Q: What does PBE give for LaGaB2O6 (space group R3, No. 146)?
A: The conduction-band effective mass is 0.66 mₑ.

Q: What does PBEsol give for hcp Zn (space group P63/mmc, No. 194)?
A: The bulk elastic modulus is 85 GPa.
Measurements on Zn (P63/mmc) find a bulk modulus of 72 GPa (293 K).

Q: What does PET-OMat-S (machine-learned potential) give for AgCrSSe (space group R3m, No. 160) (+1% uniaxial deformation along [0001])?
A: The average volume per atom is 20.1 Å^3/atom.

Q: What does PBEsol give for titanium tungsten carbide (TiWC) (space group P3m1, No. 156) (at p = 10 GPa) (remark: without LO-TO splitting)?
A: The highest optical phonon frequency at Γ is 720 cm⁻¹.